The reaction O-H* + SiH(NMe2)3 → O-SiH(NMe2)2* + HNMe2 (SiH(NMe2)3 = tris(dimethylamino)silane) at a full inhibitor layer of (dimethylamino)trimethylsilane (bound by SiMe3(NMe2) + H* → SiC3H9* + C2H7N; 0.7 per nm²) on methylated amorphous SiO2 with 2.8 Si-CH3/nm² and 1.4 OH/nm² (model of SiOCH) (1.45 nm² cell, gas at 10 Pa) was studied in transition-state theory on optB88-vdW//r²SCAN+rVV10 (remark: not checked against measurements; one patch of a glass that a learned potential made; the slab may have a lower form; with estimated vibrations), where its decadic logarithm of the rate coefficient in s⁻¹ for reaction out of the adsorbed state at 250 °C equals -9.2.
Within transition-state theory on rev-vdW-DF2//r²SCAN+rVV10, the reaction Hf(MeCp)2Me(OMe) → Hf(MeCp)2Me* + OMe* (Hf(MeCp)2Me(OMe) = methoxo(methyl)bis(methylcyclopentadienyl)hafnium) on clean C54-TiSi2(001) (1.57 nm² cell, gas at 10 Pa) (remark: this method missed its lab check on sticking probabilities; a lower, reacted state exists; the saddle may be that of another motion; the slab has a lower form) is found to have a decadic logarithm of the rate coefficient in s⁻¹ for reaction out of the adsorbed state at 250 °C of 10.5.
The reaction Hf(NMe2)4 → HfC8H24N4(H)* (in which the surface's O-H bond parts, with what it took from the surface in brackets; Hf(NMe2)4 = tetrakis(dimethylamido)hafnium) at a full inhibitor layer of hexanethiol (bound by HexSH + OH* → C6H13S* + H2O; 4.2 per nm²), less one molecule per cell, on OH-terminated amorphous HfO2 (6.7 OH nm⁻²) (1.19 nm² cell, gas at 10 Pa) was studied in transition-state theory on optB88-vdW//r²SCAN+rVV10 (remark: not checked against measurements; from a constrained structure, not a true saddle; one patch of a glass that a learned potential made; the reference layer relaxed to a lower form; the top may be a constrained point on the way into the layer; with estimated vibrations), where its decadic logarithm of the rate coefficient in s⁻¹ for reaction out of the adsorbed state at 250 °C equals 7.6 and its log10 of the rate constant of the reverse reaction in s⁻¹ at 250 °C equals 11.5.
The reaction O-[C3H9Si]* + Ru(EtCp)2 → O-Ru(EtCp)* + [C3H9Si]EtCp (Ru(EtCp)2 = bis(ethylcyclopentadienyl)ruthenium) at a full inhibitor layer of (dimethylamino)trimethylsilane (bound by SiMe3(NMe2) + H* → SiC3H9* + C2H7N; 3.3 per nm²) on OH/H-terminated Si0.5Ge0.5(100) (Si-OH and Ge-H on every dimer, alternating from side to side along the row) (1.22 nm² cell, gas at 10 Pa) was studied in transition-state theory on HSE06-D3(BJ)//r²SCAN+rVV10 (remark: not checked against measurements; from a constrained structure, not a true saddle; one random arrangement of the alloy; with estimated vibrations), where its decadic logarithm of the rate coefficient in s⁻¹ for reaction out of the adsorbed state at 250 °C equals -53.3.
The reaction Cu(hfac)2 → Cu(hfac)* + hfac* (Cu(hfac)2 = bis(hexafluoroacetylacetonato)copper) at a full inhibitor layer of butanethiol (bound by BuSH → C4H9S* + ½ H2; 6.1 per nm²) on bare Cu(111) (1.48 nm² cell, gas at 10 Pa) was studied in transition-state theory on optB88-vdW//r²SCAN+rVV10 (remark: not checked against measurements; a surface atom is drawn up, over an unknown barrier; from a constrained structure, not a true saddle; with estimated vibrations), where its decadic logarithm of the rate coefficient in s⁻¹ for reaction out of the adsorbed state at 250 °C equals -5.2.
The reaction Ru(cymene)(chd) → Ru(chd)* + cymene* (Ru(cymene)(chd) = (1,3-cyclohexadiene)(p-cymene)ruthenium) at a full inhibitor layer of bis(dimethylamino)dimethylsilane (bound by SiMe2(NMe2)2 → SiC4H12N* + C2H6N*; 1.1 per nm²) on pristine (100) surface of TiN (1.78 nm² cell, gas at 10 Pa) was studied in transition-state theory on optB88-vdW//r²SCAN+rVV10 (remark: not checked against measurements; from a constrained structure, not a true saddle; its electronic state is in doubt; with estimated vibrations), where its decadic logarithm of the rate coefficient in s⁻¹ for reaction out of the adsorbed state at 250 °C equals -35.7.
Within transition-state theory on optB88-vdW//r²SCAN+rVV10, the reaction HfCp2Me2 → Hf(C5H5)Me2* + C5H5* (HfCp2Me2 = bis(cyclopentadienyl)dimethylhafnium) at a full inhibitor layer of bis(dimethylamino)dimethylsilane (bound by SiMe2(NMe2)2 → SiC6H17N2* + ½ H2; 1.9 per nm²), less one molecule per cell, on bare Ru(0001) (1.57 nm² cell, gas at 10 Pa) (remark: not checked against measurements; an unconfirmed saddle; with estimated vibrations) is found to have a decadic logarithm of the rate coefficient in s⁻¹ for reaction out of the adsorbed state at 250 °C of 2.6.
Within transition-state theory on HSE06-D3(BJ)//r²SCAN+rVV10, the reaction O-H* + HfCl4 → O-HfCl3* + HCl at a full inhibitor layer of butanethiol (bound by BuSH + OH* → C4H9S* + H2O; 5.7 per nm²), less one molecule per cell, on model of the native oxide film on cobalt, wurtzite CoO(0001) with bridging OH at a surface density of 5.7 nm⁻² (1.40 nm² cell, gas at 10 Pa) (remark: not checked against measurements; from a constrained structure, not a true saddle; the top may be a constrained point on the way into the layer; with estimated vibrations) is found to have a decadic logarithm of the rate coefficient in s⁻¹ for reaction out of the adsorbed state at 250 °C of 0.6.